Simulation summary

Formula	Space group	Case	Method	Remark	Result
polar orthorhombic Hf0.5Zr0.5O2 whose cation sites are 3.12% Gd and 3.12% Ga, with 1.56% of the O sites vacant to compensate	-	0 GPa, Hf15Zr15GdGaO63 quasirandom supercell, single configuration, single domain, 1-axis on the long axis, 3-axis on the polarization vector as defined from cubic fluorite	HSE06	not checked against measurements	piezoelectric modulus d33 -1.2 pm/V; piezoelectric modulus d31 -3.8 pm/V; piezoelectric modulus d32 -1.8 pm/V; piezoelectric modulus d15 -3.1 pm/V; piezoelectric modulus d24 8.2 pm/V; effective d33,f of a film clamped by its substrate, along c -2.72 pm/V
ordered In0.125Al0.875N	Cm	Hf_In center, atomically ordered alloy	HSE06 + a hydrogenic model with r²SCAN's band mass	spin-orbit coupling matters here, and is left out; less sure for a partly filled d or f shell; the host's gap may be too narrow; this method missed its lab check	donor level (+1/0) above Ev 4.50 eV; donor level (+1/0) below Ec 0.05 eV